First-principles data

Crystal  Symmetry  Theory  Result
RbAgF3  I4/mcm  a test of r2SCAN's magnetic order (no splitting calculated)  mean altermagnetic spin-splitting energy calculated with the HSE06 hybrid functional 0.000 eV
Sc2CoSn6  Cmmm  r2SCAN  heat of formation -0.29 eV per atom